First-principles data

transition-state theory on rev-vdW-DF2//r2SCAN+rVV10 run on bare Ru(0001) surface, reaction Hf(NMe2)4 → C8H23HfN4* + H* (by C-H scission; Hf(NMe2)4 = tetrakis(dimethylamido)hafnium) at a full inhibitor layer of trimethoxy(propyl)silane (bound by Si(nPr)(OMe)3 → SiC6H15O3* + ½ H2; 1.9 per nm²), in-plane cell area 1.57 nm², pressure of the gas 10 Pa (remark: not checked against measurements; assumes that the H is carried off; with estimated vibrations) finished: lg(r_net / s⁻¹) per site, competing pathways excluded, T = 150 °C = -15.6, lg(r_net / s⁻¹) per site, competing pathways excluded, T = 250 °C = -13.9, lg(r_net / s⁻¹) per site, competing pathways excluded, T = 350 °C = -12.7
rev-vdW-DF2//PBE0-D3(BJ) run on gas-phase reaction CF3CHCHC(CF3)O → CF3CHCHCO + CF3 (remark: not checked against measurements) finished: reaction enthalpy at 298 K = 296.9 kJ mol⁻¹